Relaxed structures from a DFT study of W on Si's site at the C core of the basal 90° Shockley partial in SiC (P63mc)

They can include metastable forms and reference structures, such as a clean host or a free molecule. Learned potentials proposed many of the starting structures, and made any amorphous part.

The defect in the dipole's cell (C448Si447W, charge -1, net moment 1 μB), relaxed in r2SCAN:
896
Lattice="19.5304 -20.1947 -1.4829 17.7455 20.1947 1.5496 0 0 12.3107" pbc="T T T"
C 7.033 -2.943 -0.051
Si 5.342 -2.241 -0.075
C 19.099 -17.97 -0.023
Si 20.899 -17.347 -0.019
C 20.982 -15.452 0.001
C 15.688 -15.425 -0.01
Si 17.462 -14.802 -0.001
Si 22.777 -14.829 0.009
C 17.5 -12.909 0.017
C 22.815 -12.921 0.029
Si 15.737 -12.277 0.016
Si 21.043 -12.287 0.026
Si 26.389 -12.313 0.047
C 10.429 -10.417 0.024
C 15.738 -10.399 0.032
C 21.053 -10.391 0.041
Si 13.964 -9.78 0.031
Si 19.273 -9.761 0.04
C 8.65 -7.95 0.011
C 13.944 -7.905 0.047
Si 10.423 -7.353 0.037
C 31.812 -5.316 0.03
Si 6.948 -4.825 -0.016
Si 28.179 -4.575 0.036
C 33.732 -2.811 0
C 28.169 -2.601 0.002
Si 31.965 -2.15 -0.019
C 26.399 -10.394 0.052
Si 24.62 -9.747 0.05
C 19.252 -7.865 0.056
C 24.616 -7.83 0.063
C 29.973 -7.822 0.051
Si 15.699 -7.261 0.054
Si 21.023 -7.231 0.063
Si 26.4 -7.177 0.065
C 10.42 -5.505 0.055
C 15.652 -5.382 0.073
C 20.971 -5.34 0.082
C 26.384 -5.255 0.079
Si 12.164 -4.838 0.066
Si 17.397 -4.729 0.08
Si 22.739 -4.693 0.091
C 12.136 -2.979 0.091
C 17.29 -2.839 0.1
C 22.625 -2.799 0.12
Si 10.377 -2.487 0.06
Si 15.493 -2.221 0.106
Si 20.797 -2.187 0.111
Si 26.226 -2.075 0.13
C 10.35 -0.689 0.062
C 15.29 -0.338 0.119
C 20.583 -0.304 0.129
Si 18.775 0.321 0.115
Si 13.45 0.263 0.172
Si 24.048 0.369 0.19
C 25.842 -0.22 0.298
C 29.62 -0.195 1.304
C 8.078 -0.461 1.423
C 2.908 -0.318 1.434
Si 4.737 0.287 1.409
Si 31.409 0.386 1.429
Si 18.243 -17.334 1.517
C 23.654 -15.471 1.546
C 18.327 -15.442 1.535
Si 14.833 -14.777 1.532
Si 20.11 -14.813 1.542
Si 7.771 -7.338 1.543
C 7.785 -5.482 1.532
C 4.433 -2.872 1.472
C 30.997 -2.758 1.533
Si 7.879 -2.313 1.503
Si 2.709 -2.213 1.47
Si 34.667 -2.185 1.533
Si 29.208 -2.05 1.501
C 34.874 -0.292 1.496
Si 36.677 0.332 1.513
C 4.93 2.182 1.457
C 31.584 2.274 1.502
Si 6.775 2.763 1.469
Si 33.359 2.881 1.518
Si 28.166 3.021 1.526
C 6.819 4.679 1.504
C 28.179 4.868 1.541
Si 8.626 5.29 1.549
Si 29.948 5.451 1.541
C 8.636 7.225 1.549
C 12.207 9.781 1.548
Si 10.43 10.44 1.542
C 15.8 12.311 1.532
C 21.103 12.288 1.541
Si 17.585 12.932 1.532
Si 22.877 12.897 1.543
Si 12.242 12.975 1.529
C 17.643 14.825 1.514
C 22.918 14.775 1.525
Si 14.098 15.485 1.508
Si 19.435 15.453 1.513
C 19.55 17.349 1.487
Si 17.808 17.996 1.483
C 14.857 -12.895 1.551
C 20.151 -12.914 1.561
C 25.488 -12.942 1.581
Si 13.092 -12.272 1.552
Si 18.384 -12.284 1.559
Si 23.713 -12.295 1.573
C 13.088 -10.407 1.566
C 18.39 -10.396 1.575
C 23.726 -10.388 1.585
Si 11.313 -9.805 1.565
Si 16.615 -9.766 1.575
Si 21.943 -9.755 1.584
Si 27.292 -9.746 1.594
C 11.304 -7.946 1.575
C 16.591 -7.878 1.591
C 21.929 -7.851 1.599
C 27.296 -7.817 1.601
Si 13.057 -7.3 1.59
Si 18.353 -7.243 1.597
Si 23.708 -7.209 1.605
Si 29.08 -7.17 1.589
C 13.026 -5.434 1.614
C 18.299 -5.357 1.617
C 23.667 -5.31 1.624
C 29.092 -5.234 1.577
Si 9.544 -4.886 1.591
Si 14.758 -4.754 1.617
Si 20.056 -4.714 1.624
Si 30.924 -4.659 1.565
Si 25.446 -4.645 1.628
C 9.563 -3.033 1.624
C 14.663 -2.872 1.641
C 19.94 -2.822 1.646
Si 12.875 -2.248 1.65
Si 18.13 -2.202 1.642
C 10.463 2.183 1.586
C 15.939 2.199 1.63
C 21.251 2.229 1.637
C 26.43 2.39 1.636
Si 12.289 2.759 1.616
Si 17.699 2.834 1.626
Si 22.987 2.877 1.64
C 12.239 4.679 1.586
C 17.616 4.725 1.602
C 22.922 4.761 1.608
Si 14.019 5.331 1.59
Si 19.379 5.364 1.602
Si 24.664 5.432 1.595
C 13.994 7.243 1.572
C 19.341 7.258 1.581
C 24.644 7.301 1.578
C 29.954 7.319 1.56
Si 12.205 7.865 1.563
Si 17.559 7.879 1.575
Si 22.87 7.896 1.58
Si 28.18 7.922 1.563
C 17.551 9.771 1.557
C 22.858 9.768 1.566
Si 15.777 10.408 1.55
Si 21.091 10.4 1.559
Si 26.398 10.383 1.568
C 25.354 -2.745 1.666
Si 23.489 -2.157 1.663
C 12.623 -0.402 1.702
C 17.93 -0.318 1.655
C 23.223 -0.279 1.715
W 10.249 0.122 1.705
Si 16.109 0.302 1.661
Si 21.422 0.338 1.673
Si 26.624 0.545 1.879
Si 28.831 0.549 2.807
Si 7.305 0.213 2.908
C 6.994 -2.985 3.023
Si 5.31 -2.254 3.017
C 5.488 -0.359 2.977
C 32.234 -0.263 2.982
Si 2.058 0.319 2.985
Si 34.032 0.348 3.03
C 7.634 2.116 3.027
C 2.233 2.211 3.002
C 29.008 2.395 3.043
Si 4.05 2.823 3.003
Si 30.766 2.943 3.048
Si 5.93 5.333 3.045
Si 16.777 15.465 3.049
C 16.891 17.363 3.026
C 19.098 -17.971 3.056
Si 20.897 -17.347 3.062
C 20.981 -15.451 3.079
C 15.688 -15.425 3.068
Si 17.462 -14.803 3.076
Si 22.776 -14.827 3.088
C 17.499 -12.909 3.095
C 22.814 -12.92 3.107
Si 15.737 -12.277 3.094
Si 21.042 -12.287 3.104
Si 26.388 -12.312 3.126
C 10.429 -10.416 3.1
C 15.737 -10.399 3.109
C 21.053 -10.391 3.119
C 26.399 -10.393 3.131
Si 13.964 -9.78 3.109
Si 19.273 -9.761 3.118
Si 24.62 -9.747 3.128
C 8.648 -7.949 3.087
C 13.944 -7.905 3.125
C 19.253 -7.865 3.134
C 24.617 -7.829 3.141
C 29.973 -7.823 3.129
Si 10.419 -7.347 3.109
Si 15.698 -7.259 3.132
Si 21.024 -7.231 3.14
Si 26.4 -7.177 3.143
C 10.408 -5.497 3.129
C 31.812 -5.316 3.107
Si 6.93 -4.846 3.058
Si 12.136 -4.809 3.149
Si 28.18 -4.575 3.114
C 33.733 -2.811 3.077
C 28.17 -2.601 3.079
Si 31.966 -2.15 3.059
C 34.203 2.239 3.055
Si 9.505 2.702 3.127
C 9.517 4.64 3.112
C 14.934 4.708 3.135
C 20.277 4.738 3.145
C 25.546 4.832 3.135
C 30.812 4.816 3.075
Si 11.318 5.294 3.117
Si 16.707 5.35 3.135
Si 22.031 5.382 3.142
Si 27.301 5.467 3.091
C 11.31 7.223 3.103
C 16.672 7.251 3.116
C 21.997 7.268 3.121
C 27.295 7.326 3.1
Si 9.53 7.866 3.09
Si 14.885 7.872 3.109
Si 20.22 7.884 3.117
Si 25.52 7.914 3.113
C 9.537 9.792 3.081
C 14.883 9.774 3.092
C 20.208 9.768 3.099
C 25.512 9.774 3.107
Si 13.105 10.417 3.085
Si 18.439 10.404 3.093
Si 23.74 10.391 3.101
C 13.127 12.33 3.07
C 18.458 12.3 3.074
C 23.743 12.264 3.086
Si 14.92 12.945 3.068
Si 20.235 12.921 3.075
C 14.974 14.841 3.05
C 20.289 14.809 3.056
Si 22.072 15.428 3.056
C 15.649 -5.379 3.153
C 20.972 -5.34 3.159
C 26.385 -5.255 3.156
Si 17.394 -4.727 3.158
Si 22.74 -4.693 3.168
C 12.074 -2.927 3.188
C 17.282 -2.837 3.179
C 22.625 -2.799 3.197
Si 10.303 -2.391 3.23
Si 15.481 -2.215 3.18
Si 20.797 -2.187 3.188
Si 26.227 -2.075 3.207
C 15.26 -0.334 3.208
C 20.583 -0.304 3.206
Si 13.391 0.265 3.207
Si 18.774 0.321 3.191
C 13.233 2.167 3.167
C 18.608 2.215 3.169
C 23.869 2.26 3.185
Si 15.008 2.809 3.16
Si 20.357 2.851 3.17
Si 25.57 2.971 3.173
Si 24.05 0.37 3.267
C 25.844 -0.22 3.375
C 9.705 -0.613 3.626
C 8.195 -0.584 4.296
C 29.62 -0.195 4.382
C 2.88 -0.319 4.535
Si 4.689 0.294 4.515
Si 31.409 0.386 4.506
C 4.912 2.188 4.547
C 17.992 19.891 4.536
Si 18.242 -17.334 4.596
C 23.651 -15.466 4.628
C 18.326 -15.442 4.613
Si 14.833 -14.777 4.609
Si 20.109 -14.813 4.62
C 14.857 -12.895 4.629
C 20.151 -12.913 4.639
Si 13.091 -12.272 4.629
Si 18.383 -12.284 4.637
C 13.088 -10.408 4.644
Si 11.313 -9.804 4.64
C 11.302 -7.944 4.648
Si 7.765 -7.351 4.622
C 7.772 -5.501 4.61
Si 30.924 -4.659 4.643
C 4.418 -2.883 4.56
C 30.998 -2.758 4.611
Si 7.85 -2.41 4.564
Si 2.697 -2.215 4.556
Si 34.666 -2.186 4.611
Si 29.208 -2.05 4.579
C 34.872 -0.292 4.576
Si 36.675 0.332 4.594
C 31.585 2.274 4.579
Si 6.755 2.779 4.557
Si 33.359 2.881 4.595
Si 28.166 3.021 4.603
C 6.81 4.688 4.591
C 28.179 4.868 4.619
Si 8.621 5.293 4.637
Si 29.948 5.451 4.618
C 8.634 7.226 4.63
C 13.992 7.24 4.649
C 29.954 7.319 4.637
Si 12.203 7.863 4.64
Si 28.18 7.922 4.64
C 12.207 9.78 4.625
C 17.551 9.771 4.634
C 22.857 9.767 4.641
Si 10.43 10.439 4.619
Si 15.777 10.408 4.627
Si 21.089 10.398 4.636
Si 26.398 10.383 4.644
C 15.8 12.31 4.61
C 21.099 12.283 4.618
Si 17.584 12.932 4.609
Si 22.871 12.89 4.621
Si 12.242 12.975 4.606
C 17.642 14.824 4.592
C 22.904 14.763 4.603
Si 14.098 15.485 4.585
Si 19.434 15.452 4.591
C 19.547 17.349 4.566
Si 17.805 17.995 4.561
C 25.486 -12.939 4.661
Si 23.712 -12.294 4.651
C 18.389 -10.395 4.653
C 23.725 -10.387 4.663
Si 16.615 -9.766 4.652
Si 21.943 -9.754 4.662
Si 27.292 -9.745 4.672
C 16.591 -7.878 4.668
C 21.93 -7.851 4.677
C 27.297 -7.816 4.678
Si 13.054 -7.295 4.662
Si 18.354 -7.243 4.675
Si 23.708 -7.209 4.683
Si 29.08 -7.169 4.667
C 13.019 -5.424 4.684
C 18.299 -5.357 4.693
C 23.668 -5.31 4.701
C 29.093 -5.234 4.654
Si 9.536 -4.921 4.677
Si 14.752 -4.75 4.692
Si 20.056 -4.714 4.701
Si 25.447 -4.645 4.706
C 9.533 -3.101 4.739
C 14.65 -2.859 4.717
C 19.94 -2.821 4.723
C 25.354 -2.745 4.743
Si 12.858 -2.256 4.73
Si 18.129 -2.2 4.717
Si 23.49 -2.156 4.74
C 17.929 -0.316 4.73
Si 16.107 0.307 4.729
Si 21.425 0.339 4.748
C 10.495 2.092 4.701
C 15.938 2.202 4.704
C 21.252 2.23 4.714
C 26.431 2.39 4.714
Si 12.295 2.764 4.694
Si 17.699 2.836 4.701
Si 22.988 2.877 4.717
C 12.234 4.673 4.666
C 17.616 4.726 4.679
C 22.923 4.761 4.685
Si 14.018 5.328 4.667
Si 19.379 5.365 4.679
Si 24.664 5.432 4.672
C 19.341 7.258 4.658
C 24.644 7.301 4.655
Si 17.559 7.879 4.652
Si 22.87 7.896 4.656
C 12.552 -0.378 4.795
C 23.225 -0.279 4.791
Si 10.668 0.184 4.934
Si 26.624 0.545 4.957
Si 7.455 0.193 5.887
Si 28.831 0.549 5.885
C 5.583 -0.362 6.008
C 19.096 -17.969 6.135
Si 20.895 -17.344 6.142
C 15.688 -15.426 6.145
Si 6.928 -4.86 6.14
C 6.989 -2.996 6.111
Si 5.317 -2.257 6.087
Si 31.966 -2.15 6.137
C 32.233 -0.263 6.06
Si 2.047 0.321 6.075
Si 34.031 0.349 6.109
C 7.67 2.103 6.075
C 2.228 2.214 6.085
C 34.202 2.239 6.133
C 29.008 2.395 6.121
Si 4.044 2.829 6.087
Si 30.766 2.943 6.125
Si 5.926 5.338 6.127
C 13.126 12.33 6.147
Si 14.92 12.945 6.145
C 14.974 14.841 6.128
C 20.284 14.805 6.135
Si 22.065 15.419 6.137
Si 16.777 15.465 6.127
C 16.89 17.363 6.105
C 20.979 -15.449 6.158
Si 17.462 -14.802 6.154
Si 22.773 -14.825 6.167
C 17.499 -12.909 6.172
C 22.813 -12.919 6.186
Si 15.737 -12.277 6.171
Si 21.041 -12.286 6.182
Si 26.388 -12.312 6.204
C 10.429 -10.418 6.177
C 15.737 -10.399 6.186
C 21.052 -10.391 6.197
C 26.399 -10.393 6.208
Si 13.964 -9.78 6.185
Si 19.273 -9.76 6.195
Si 24.62 -9.747 6.206
C 8.648 -7.954 6.165
C 13.943 -7.903 6.199
C 19.253 -7.865 6.211
C 24.617 -7.829 6.219
C 29.973 -7.822 6.206
Si 10.422 -7.359 6.19
Si 15.698 -7.259 6.207
Si 21.024 -7.231 6.218
Si 26.4 -7.176 6.221
C 10.414 -5.515 6.21
C 15.648 -5.377 6.226
C 20.972 -5.34 6.236
C 26.385 -5.255 6.234
C 31.812 -5.316 6.185
Si 12.138 -4.817 6.226
Si 17.395 -4.727 6.233
Si 22.74 -4.693 6.245
Si 28.18 -4.575 6.191
C 33.732 -2.811 6.156
C 28.17 -2.601 6.157
C 13.245 2.172 6.244
C 18.611 2.216 6.244
Si 9.537 2.689 6.205
Si 15.019 2.816 6.237
Si 20.359 2.852 6.247
C 9.524 4.629 6.188
C 14.936 4.711 6.212
C 20.278 4.738 6.222
C 25.546 4.832 6.212
C 30.812 4.816 6.152
Si 11.319 5.295 6.197
Si 16.71 5.352 6.212
Si 22.032 5.382 6.219
Si 27.301 5.466 6.168
C 11.31 7.222 6.181
C 16.672 7.252 6.194
C 21.997 7.268 6.198
C 27.295 7.326 6.177
Si 9.53 7.868 6.168
Si 14.885 7.872 6.186
Si 20.221 7.884 6.194
Si 25.52 7.914 6.19
C 9.537 9.792 6.159
C 14.883 9.773 6.169
C 20.208 9.767 6.177
C 25.511 9.773 6.184
Si 13.105 10.417 6.162
Si 18.438 10.403 6.17
Si 23.737 10.386 6.179
C 18.456 12.299 6.152
C 23.737 12.257 6.164
Si 20.233 12.918 6.153
C 12.078 -2.933 6.264
C 17.283 -2.836 6.253
C 22.626 -2.799 6.274
Si 10.307 -2.405 6.292
Si 15.483 -2.218 6.254
Si 20.799 -2.187 6.263
Si 26.227 -2.075 6.285
C 15.259 -0.333 6.274
C 20.587 -0.303 6.281
Si 13.421 0.276 6.301
Si 18.782 0.323 6.263
Si 24.05 0.37 6.345
C 23.868 2.26 6.263
Si 25.57 2.971 6.25
C 25.844 -0.22 6.453
C 9.879 -0.575 6.6
C 8.294 -0.559 7.31
C 29.619 -0.195 7.46
C 4.427 -2.877 7.636
Si 7.888 -2.394 7.621
Si 2.707 -2.213 7.632
C 2.918 -0.318 7.6
Si 4.752 0.291 7.569
Si 31.408 0.386 7.584
C 4.931 2.185 7.616
Si 6.777 2.765 7.621
C 19.543 17.347 7.649
Si 17.802 17.995 7.643
C 17.986 19.891 7.622
Si 18.241 -17.332 7.674
C 23.654 -15.469 7.701
C 18.326 -15.441 7.691
Si 14.833 -14.778 7.687
Si 20.109 -14.811 7.699
C 14.857 -12.896 7.707
C 20.15 -12.912 7.717
C 25.487 -12.942 7.736
Si 13.092 -12.274 7.706
Si 18.383 -12.283 7.715
Si 23.712 -12.294 7.728
C 13.09 -10.41 7.72
C 18.389 -10.395 7.73
C 23.725 -10.388 7.741
Si 11.315 -9.81 7.718
Si 16.614 -9.766 7.729
Si 21.943 -9.755 7.739
Si 27.292 -9.744 7.75
C 11.306 -7.953 7.726
C 16.591 -7.878 7.744
Si 7.768 -7.351 7.701
Si 13.057 -7.3 7.739
Si 29.08 -7.169 7.744
C 7.78 -5.499 7.689
C 29.092 -5.234 7.732
Si 9.545 -4.922 7.75
Si 30.924 -4.659 7.721
C 30.997 -2.758 7.688
Si 34.665 -2.185 7.69
Si 29.208 -2.05 7.657
C 34.87 -0.292 7.655
Si 36.672 0.333 7.675
C 31.584 2.274 7.657
Si 33.358 2.881 7.673
Si 28.166 3.02 7.681
C 6.818 4.679 7.662
C 12.24 4.676 7.744
C 28.179 4.868 7.697
Si 8.626 5.289 7.711
Si 14.023 5.332 7.746
Si 24.664 5.431 7.75
Si 29.948 5.45 7.696
C 8.635 7.224 7.706
C 13.993 7.242 7.727
C 19.342 7.259 7.736
C 24.644 7.301 7.733
C 29.954 7.318 7.715
Si 12.205 7.865 7.718
Si 17.56 7.88 7.73
Si 22.87 7.895 7.734
Si 28.18 7.921 7.717
C 12.207 9.781 7.703
C 17.551 9.771 7.712
C 22.856 9.765 7.72
Si 10.431 10.441 7.697
Si 15.777 10.408 7.705
Si 21.088 10.396 7.714
Si 26.398 10.38 7.723
C 15.799 12.31 7.687
C 21.097 12.281 7.696
Si 17.584 12.931 7.687
Si 22.869 12.885 7.699
Si 12.242 12.976 7.684
C 17.641 14.823 7.67
C 22.902 14.757 7.683
Si 14.098 15.485 7.663
Si 19.432 15.451 7.67
C 21.93 -7.851 7.754
C 27.296 -7.816 7.756
Si 18.354 -7.244 7.751
Si 23.708 -7.209 7.76
C 13.024 -5.429 7.759
C 18.301 -5.357 7.768
C 23.668 -5.31 7.779
Si 14.757 -4.753 7.768
Si 20.058 -4.714 7.777
Si 25.447 -4.645 7.784
C 9.558 -3.095 7.806
C 14.661 -2.862 7.792
C 19.943 -2.822 7.798
C 25.354 -2.745 7.821
Si 12.874 -2.26 7.806
Si 18.135 -2.202 7.791
Si 23.49 -2.157 7.818
C 17.941 -0.316 7.798
Si 16.131 0.309 7.796
Si 21.424 0.338 7.826
C 10.515 2.089 7.78
C 15.947 2.204 7.778
C 21.252 2.23 7.792
C 26.43 2.39 7.792
Si 12.311 2.77 7.776
Si 17.706 2.838 7.778
Si 22.988 2.877 7.795
C 17.619 4.728 7.756
C 22.923 4.761 7.763
Si 19.381 5.366 7.756
C 12.598 -0.374 7.874
C 23.224 -0.279 7.869
Si 10.716 0.187 8.008
Si 26.624 0.545 8.035
Si 7.518 0.205 8.972
Si 28.831 0.549 8.963
C 5.628 -0.358 9.077
C 32.232 -0.263 9.138
Si 2.067 0.321 9.143
C 7.693 2.108 9.149
C 19.098 -17.969 9.211
Si 20.898 -17.345 9.216
C 15.688 -15.425 9.224
C 20.981 -15.45 9.235
Si 17.462 -14.802 9.232
Si 22.776 -14.827 9.243
Si 15.737 -12.277 9.249
C 8.649 -7.954 9.244
Si 6.939 -4.846 9.215
C 7.017 -2.972 9.179
C 33.731 -2.811 9.234
C 28.169 -2.601 9.235
Si 5.337 -2.25 9.16
Si 31.965 -2.15 9.215
Si 34.029 0.349 9.187
C 2.235 2.214 9.158
C 34.201 2.239 9.211
C 29.007 2.395 9.199
Si 4.054 2.826 9.158
Si 30.766 2.943 9.203
C 30.812 4.815 9.23
Si 5.93 5.332 9.201
Si 27.301 5.466 9.246
Si 9.531 7.871 9.244
C 9.538 9.794 9.236
C 14.883 9.775 9.246
Si 13.106 10.418 9.24
Si 18.438 10.404 9.249
C 13.126 12.331 9.225
C 18.457 12.299 9.23
C 23.739 12.257 9.242
Si 14.92 12.945 9.223
Si 20.234 12.918 9.231
C 14.974 14.841 9.206
C 20.286 14.806 9.213
Si 22.068 15.422 9.214
Si 16.776 15.465 9.206
C 16.888 17.362 9.185
C 17.499 -12.909 9.25
C 22.814 -12.92 9.263
Si 21.042 -12.287 9.259
Si 26.388 -12.31 9.28
C 10.43 -10.418 9.256
C 15.738 -10.4 9.264
C 21.053 -10.391 9.274
C 26.399 -10.392 9.285
Si 13.965 -9.782 9.262
Si 19.273 -9.761 9.273
Si 24.619 -9.746 9.284
C 13.946 -7.907 9.275
C 19.252 -7.865 9.288
C 24.616 -7.829 9.296
C 29.973 -7.822 9.284
Si 10.425 -7.365 9.265
Si 15.7 -7.261 9.284
Si 21.024 -7.231 9.295
Si 26.4 -7.176 9.298
C 10.421 -5.524 9.28
C 15.653 -5.38 9.302
C 20.972 -5.34 9.314
C 26.384 -5.255 9.312
C 31.811 -5.316 9.263
Si 12.147 -4.825 9.302
Si 17.399 -4.729 9.31
Si 22.74 -4.693 9.323
Si 28.18 -4.575 9.269
C 12.099 -2.943 9.336
C 17.295 -2.839 9.328
Si 15.503 -2.22 9.328
Si 20.798 -2.187 9.342
C 15.31 -0.335 9.335
Si 18.779 0.322 9.342
C 13.265 2.177 9.318
C 18.609 2.215 9.323
C 23.868 2.26 9.341
Si 9.559 2.698 9.279
Si 15.031 2.822 9.315
Si 20.358 2.851 9.325
Si 25.57 2.971 9.328
C 9.53 4.635 9.261
C 14.943 4.715 9.29
C 20.278 4.738 9.3
C 25.546 4.832 9.29
Si 11.324 5.301 9.274
Si 16.714 5.355 9.29
Si 22.031 5.382 9.297
C 11.312 7.226 9.258
C 16.675 7.254 9.271
C 21.997 7.267 9.277
C 27.296 7.326 9.255
Si 14.887 7.874 9.264
Si 20.221 7.884 9.273
Si 25.52 7.913 9.268
C 20.208 9.767 9.256
C 25.511 9.772 9.263
Si 23.738 10.386 9.257
C 22.626 -2.799 9.352
Si 10.335 -2.411 9.358
Si 26.226 -2.075 9.363
C 20.585 -0.304 9.359
Si 13.505 0.281 9.358
Si 24.049 0.369 9.423
C 25.843 -0.22 9.531
C 9.944 -0.57 9.626
C 8.356 -0.547 10.414
C 29.618 -0.195 10.538
Si 4.769 0.292 10.641
C 4.439 -2.872 10.708
Si 7.917 -2.377 10.701
Si 2.715 -2.212 10.705
Si 29.208 -2.05 10.735
C 2.928 -0.317 10.671
C 34.873 -0.291 10.73
Si 36.677 0.333 10.747
Si 31.408 0.386 10.662
C 4.937 2.185 10.687
C 31.584 2.274 10.735
Si 6.782 2.762 10.696
C 6.821 4.679 10.735
C 17.643 14.824 10.748
Si 14.098 15.485 10.741
Si 19.434 15.453 10.748
C 19.549 17.349 10.725
Si 17.807 17.996 10.719
C 17.998 19.892 10.694
Si 18.242 -17.333 10.75
C 23.656 -15.471 10.778
C 18.327 -15.442 10.768
Si 14.833 -14.777 10.765
Si 20.11 -14.813 10.776
C 14.857 -12.896 10.784
C 20.151 -12.913 10.794
C 25.489 -12.943 10.813
Si 13.092 -12.273 10.784
Si 18.384 -12.284 10.793
Si 23.713 -12.295 10.806
C 13.089 -10.408 10.799
C 18.39 -10.395 10.808
C 23.726 -10.388 10.818
Si 11.314 -9.807 10.798
Si 16.615 -9.766 10.807
Si 21.943 -9.755 10.817
Si 27.292 -9.745 10.827
C 11.305 -7.948 10.808
C 16.591 -7.879 10.822
C 21.929 -7.851 10.832
C 27.296 -7.816 10.834
Si 7.766 -7.349 10.778
Si 13.06 -7.305 10.816
Si 18.354 -7.244 10.83
Si 23.707 -7.209 10.838
Si 29.08 -7.169 10.822
C 7.778 -5.497 10.766
C 13.033 -5.44 10.832
C 18.3 -5.358 10.848
C 29.092 -5.234 10.81
Si 9.547 -4.941 10.814
Si 14.765 -4.758 10.845
Si 30.924 -4.659 10.798
C 9.565 -3.129 10.845
C 30.997 -2.758 10.766
Si 34.666 -2.185 10.767
C 10.543 2.101 10.84
Si 33.358 2.882 10.751
Si 28.166 3.02 10.759
C 12.248 4.686 10.819
C 17.618 4.727 10.835
C 22.922 4.761 10.841
C 28.179 4.868 10.774
Si 8.626 5.301 10.78
Si 14.028 5.337 10.824
Si 19.381 5.365 10.835
Si 24.664 5.431 10.828
Si 29.948 5.45 10.774
C 8.634 7.232 10.779
C 13.996 7.245 10.805
C 19.341 7.259 10.815
C 24.644 7.301 10.811
C 29.955 7.318 10.792
Si 12.206 7.867 10.796
Si 17.56 7.88 10.809
Si 22.87 7.895 10.813
Si 28.18 7.921 10.796
C 12.208 9.782 10.78
C 17.551 9.772 10.79
C 22.857 9.766 10.799
Si 10.43 10.441 10.775
Si 15.777 10.408 10.783
Si 21.09 10.398 10.792
Si 26.398 10.38 10.801
C 15.8 12.311 10.765
C 21.101 12.284 10.773
Si 17.585 12.932 10.766
Si 22.873 12.89 10.776
Si 12.242 12.976 10.762
C 22.91 14.766 10.759
C 23.667 -5.31 10.857
Si 20.057 -4.715 10.856
Si 25.446 -4.645 10.862
C 14.683 -2.869 10.864
C 19.943 -2.822 10.878
C 25.353 -2.745 10.899
Si 12.908 -2.269 10.874
Si 18.134 -2.203 10.873
Si 23.489 -2.157 10.896
C 12.72 -0.376 10.892
C 17.939 -0.318 10.882
C 23.222 -0.279 10.948
Si 10.92 0.211 10.941
Si 16.126 0.305 10.887
Si 21.421 0.338 10.905
C 15.944 2.201 10.861
C 21.251 2.229 10.87
C 26.43 2.39 10.869
Si 12.326 2.785 10.852
Si 17.703 2.836 10.859
Si 22.987 2.877 10.873
Si 26.623 0.545 11.113
Si 28.831 0.549 12.041
Si 7.537 0.211 12.133
C 5.617 -0.354 12.155
C 32.233 -0.263 12.215
Si 2.065 0.321 12.212
C 7.688 2.121 12.227
C 2.236 2.213 12.232
Si 4.056 2.823 12.233
Si 34.032 0.349 12.263
C 34.202 2.239 12.288
C 29.007 2.395 12.276
Si 9.538 2.722 12.331
Si 30.766 2.943 12.281
C 9.526 4.655 12.321
C 30.812 4.816 12.308
Si 5.932 5.331 12.276
Si 27.301 5.466 12.324
C 11.313 7.229 12.335
C 16.673 7.253 12.349
C 27.295 7.326 12.333
Si 9.531 7.869 12.321
Si 14.887 7.874 12.343
Si 25.52 7.914 12.346
C 9.537 9.793 12.314
C 14.883 9.775 12.325
C 20.209 9.769 12.334
C 25.512 9.773 12.341
Si 13.106 10.418 12.318
Si 18.439 10.405 12.327
Si 23.738 10.388 12.335
C 13.127 12.331 12.303
C 18.459 12.3 12.308
C 23.739 12.259 12.32
Si 14.92 12.945 12.301
Si 20.236 12.921 12.309
C 14.974 14.841 12.284
C 20.291 14.809 12.29
Si 22.074 15.429 12.29
Si 16.777 15.465 12.282
C 16.89 17.363 12.261
C 13.247 2.168 12.404
C 18.608 2.214 12.403
C 23.868 2.26 12.419
Si 15.017 2.812 12.398
Si 20.357 2.85 12.404
Si 25.57 2.97 12.406
C 14.939 4.711 12.369
C 20.277 4.737 12.379
C 25.546 4.832 12.368
Si 11.324 5.303 12.351
Si 16.71 5.352 12.369
Si 22.031 5.382 12.376
C 21.997 7.268 12.355
Si 20.221 7.884 12.351
C 17.997 19.892 13.767
